Calculated properties

## clean (0001) surface of ruthenium, C atom (bonded to 3 H and Si; one of 3 alike) of intact adsorbed SiMe3Cl, coverage 0.99 per nm²
r²SCAN+rVV10 results
remark: at best metastable, as a reacted form is lower
d_min(C–H): 1.09 Å
d_max(C–H): 1.10 Å
carbon–silicon bond length: 1.85 Å
z − z(top heavy atom of the adsorbate-free surface): 3.5 Å

## V_Si defect near SiO2-covered Si(001) (model 3), 3.3 Å into the Si from interface 2, at a site bonded to 4 Si, Fermi level at the VBM of Si, against Si
r2SCAN results
remark: one site in one model; a nearby site is lower; a lower state of another sort isn't counted; includes a wider rearrangement of the stack; not checked against measurements
E^f (q = -1): 4.20 eV

## bare tungsten(110), reaction Mo(NtBu)2(NMe2)2 → Mo(NtBu)(NMe2)2* + NtBu* (Mo(NtBu)2(NMe2)2 = bis(tert-butylimido)bis(dimethylamido)molybdenum) at a full inhibitor layer of ethanol (bound by EtOH → C2H5O* + ½ H2; 6.7 per nm²), 1.48 nm² cell, gas at 10 Pa
transition-state theory on r²SCAN+rVV10 results
remark: not checked against measurements; a structure isn't fully relaxed; from a constrained structure, not a true saddle; its electronic state is in doubt; the inhibitors move aside, over an unknown barrier; with estimated vibrations
log10 of the prefactor of the reaction from the adsorbed state in s⁻¹ at 250 °C: 9.2
log10(k/s⁻¹) from the adsorbed state at 250 °C: -65.0

## doubly H-occupied O vacancy in amorphous indium gallium zinc oxide (In:Ga:Zn = 2:1:3), mean over sites
DD-PBE0 + transition-state theory with r²SCAN prefactors results
remark: a learned potential made the glass; not checked against measurements; a larger cell would probably lower r2SCAN's barrier at some sites
common logarithm of the lowest-barrier rate per second for one of two metal-bound H moving to form a hydroxyl, the other H staying on metal, q = 0, 100 °C: -1.0
common logarithm of the lowest-barrier rate per second for one of two metal-bound H moving to form a hydroxyl, the other H staying on metal, q = 0, 250 °C: 3.0
common logarithm of the lowest-barrier rate per second for one of two metal-bound H moving to form a hydroxyl, the other H staying on metal, q = 0, 400 °C: 5.3

## clean (110) surface of molybdenum, C atom (bonded to H and 2 C, and to Mo of the surface) of intact adsorbed (benzene)(1,3-cyclohexadiene)ruthenium, coverage 0.89 per nm²
r²SCAN ΔSCF on r²SCAN+rVV10 geometries results
remark: its lab check passed, but had no case like this; partly dissociated, with a bond stretched by over 18%
C 1s core-electron binding energy (CEBE) from EF on a scale anchored to one measured line: 283.62 eV

## Li atom dissolved interstitially in amorphous La2Si2O7, charge +1, Fermi level at mid-gap, mean over cells' lowest sites
DD-PBE0 on r²SCAN geometries results
remark: not checked against measurements; a learned potential made the glass; the glass settled further in some cells
insertion energy relative to an isolated Li atom: -4.17 eV

## isolated neutral Cu–Rb diatomic system, lowest electronic state found, relative to the separate atoms
scalar-relativistic CCSD(T) results
remark: not checked against measurements
interatomic potential at 0.8 Å: 308.3 eV
interatomic potential at 0.9 Å: 181.6 eV
interatomic potential at 1 Å: 111.5 eV
interatomic potential at 1.1 Å: 70.48 eV
interatomic potential at 1.2 Å: 45.14 eV
interatomic potential at 1.3 Å: 29.00 eV

## gaseous Si(NMe2)(OH), name: (dimethylamido)(hydroxo)silicon
binary-encounter-Bethe (BEB) theory on Hartree-Fock orbitals with an ωB97M-V threshold results
remark: not checked against measurements
total electron ionization cross section at 70 eV: 12.4 Å²
total electron ionization cross section at 100 eV: 12.1 Å²
total electron ionization cross section at 200 eV: 9.66 Å²
total electron ionization cross section at 500 eV: 5.69 Å²
total electron ionization cross section at 1000 eV: 3.45 Å²